When a (110) slab of CsUAuTe3 (Cmcm, No. 63) (12.5 Å thin film) is calculated with DFT-LDA, the density of states N(E) averaged over approximately EF ± 0.2 eV is 1.643 states/eV per atom, the spin polarisation of the electronic states near the Fermi level is 100 % and the maximum atom-resolved spin moment is 2.057 μB.
We ran r²SCAN on a (101) slab of Au5Ag4Ge (P4/mmm, No. 123) (5.7 Å thin film) and found that its average nearest-neighbor distance is 2.773 Å, its slab thickness between the outermost nuclei is 5.714 Å and its minimum atomic pair distance r_min is 2.646 Å.
When Ba4In4AsP3 (Pm) is calculated with GGA-PBEsol, the average volume per atom is 30 Å^3/atom.
We ran PET-OMat-S (machine-learned potential) on an Y-for-Ba substitution (Y_Ba) in BaPd2InAl (Cmme, No. 67) (1 in every 6 substituted) and found that its substitution energy E_sub is -0.3 eV.
When a (101) slab of Hf3Zn2 (P4/mmm, No. 123) (9.5 Å thin film) is calculated with PET-MAD-S 1.6 (machine-learned potential), the surface energy is 2.0 J/m^2.
When the neutral Si vacancy (V_Si) (site 4 of 7) in Sn5Si7 (Pmm2, No. 25) (24-atom simulation cell, Sn-rich chemical potentials) is calculated with mBEEF (remark: doubtful: it includes the strain energy of another functional's geometry), the formation energy E_f is 2.9 eV.
When an Y-for-Ba substitution (Y_Ba) in BaTeSe2 (P4mm, No. 99) (1 in every 8 substituted) is calculated with GGA-PBEsol, the substitution energy E_sub is 0.9 eV.
When the (010) surface of Mn2Fe3Pd (C2/m) (5.3 Å film) is calculated with HSE, the magnetic moment is 3.0 μ_B/atom.
When Zn substituting for Cu in Pt2CuAl (Pmmm) (1 in 8) is calculated with GGA-PBEsol (remark: doubtful), the substitution energy E_sub is -0.6 eV.
When an isolated sheet of Cu2SnCl6 (R3, No. 146) (4-layer-thick film) is calculated with HISS, the calculated band gap is 2.9 eV.
When AuAl (P63/mcm, No. 193) is calculated with optB88-vdW, the calculated band gap is 0.0 eV. Measurements on AuAl (phase not stated) find a band gap of 0 eV (metallic, no gap).
We ran GGA-PBEsol on a Cd-for-Ga substitution (Cd_Ga) in Zr2GaC (R-3m, No. 166) (25% Cd doping) and found that its density of states N(E) averaged over approximately EF ± 0.4 eV is 0.430 states/eV per atom.
When the (001) surface of VIr2Al8 (Immm) (5.5 Å film) is calculated with r2SCAN+SOC, the vacuum work function is 4.5 eV.
We ran HSE on a (111) slab of Hf3Si (Pm-3m, No. 221) (12.2 Å thin film) (remark: doubtful: it includes the strain energy of another functional's geometry) and found that its surface energy is 1.7 J/m^2.
When Mn substituting for Y in β-Y2Si2O7 (C2/m) (1 in 6) is calculated with HSE, the unit cell dimension a is 6.827 Å, the unit cell dimension b is 8.830 Å, the length of lattice vector c is 4.708 Å, the average distance from the dopant site to its 6 nearest neighbors is 2.060 Å and the relative change in volume per atom is -3.416 %.
When the neutral As vacancy (V_As) (8-fold site) in CsMg4As3 (P4/mmm, No. 123) (32 atoms/cell) is calculated with LAK (remark: doubtful), the total magnetization of the cell is 1 μB.
When AgAl2Cu2 (P4/m, No. 83) is calculated with SCAN+rVV10, the average volume per atom is 13 Å^3/atom.
We ran vdW-DF3-opt2 on the neutral Sc vacancy (V_Sc) (next to 2 O, 1 P and 3 S) in Sc6P2S3O (P-1, No. 2) (36 atoms per supercell, pure elements as reference) (remark: doubtful: it includes the strain energy of another functional's geometry) and found that its formation energy E_f is 1.4 eV.
We ran r²SCAN on PtAuCuIn (I-4m2, No. 119) and found that its unit cell dimension a is 4.014 Å and its length of lattice vector c is 7.969 Å.
We ran HSEsol on a (001) slab of Sr2IrN2 (I4/mmm, No. 139) (18.6 Å thin film) and found that its vacuum work function is 1.4 eV.
We ran r²SCAN on a (10-10) thin film of LiYCu2P2 (≈14 Å thick, Cu → Au substitution at the outermost Cu sites) and found that its vacuum work function is 4.3 eV.
We ran r2SCAN+rVV10 on a Cr-for-Mn substitution (Cr_Mn) in MnFe3N4 (I-42m, No. 121) (1 in every 4 substituted) (remark: doubtful: the cells may be in different spin or electronic states, so their differences needn't come from the stated change) and found that its substitution energy E_sub is -1.2 eV.
When the neutral Cs vacancy (V_Cs) in CsGdS2 (P63/mmc, No. 194) (32 atoms/cell) is calculated with B3PW91 (remark: doubtful: the k-mesh, or the interpolation on it, may be too coarse), the calculated largest eigenvalue gap in the neighborhood of the Fermi level is 2.691 eV.
When a neutral As vacancy in nickeline (NiAs) (P63/mmc) (32-atom cell, Ni-rich) is calculated with r²SCAN, the formation energy E_f is 0.8 eV.
We ran r²SCAN on MgZn5Se4Te2 (P31m, No. 157) and found that its directionally averaged hole effective mass (harmonic mean) is 0.326 m_0.
When Bi2SSe2 (C2/m, No. 12) is calculated with rVV10, the bulk modulus B0 is 38 GPa.
When YTlGeBr6 (P312, No. 149) is calculated with GGA-PBEsol, the bulk modulus B0 is 16 GPa.
We ran PET-OMat-S (machine-learned potential) on NaLiMnI3Br (P1) and found that its E_form is -1.1 eV per atom.
When a neutral C vacancy in Ta2W4CN5 (P3m1) (48-atom cell) is calculated with r²SCAN, the density of states N(E) averaged over approximately EF ± 0.4 eV is 0.317 states/eV per atom.
We ran BLYP on NaAgGaBO4 (I-4, No. 82) and found that its E_form is -1.7 eV per atom.
When a (001) slab of NaVF4 (P21/c, No. 14) (7.3 Å thin film) is calculated with HSE, the electron affinity is 3.1 eV.
When neutral antisite vanadium on the Ti sublattice in TiV2Sb (P42/mmc, No. 131) (32 atoms/cell) is calculated with v2-sregTM, the density of states N(E) averaged over approximately EF ± 0.4 eV is 1.171 states/eV per atom.